rev-vdW-DF2 gives the band of the antisymmetric C-H stretch of CH2 bonded to C and N (mixed with the antisymmetric C-H stretch of CH3 bonded to N; one mode per cell) at the reacting site after the step (O)2Hf(NEtMe)2* + H2O → (O)2Hf(NEtMe)(OH)* + HNEtMe (earlier: Hf(NEtMe)4 binds at O-H and loses NEtMe as HNEtMe, then the grafted group loses NEtMe as HNEtMe to another O-H) on amorphous SiO2 with 4.1 OH per nm² (1.5 nm² cell) (remark: one small patch, and a learned potential made the glass; the product may have lower forms) an average interatomic distance in the bonds that stretch of 1.108 Å.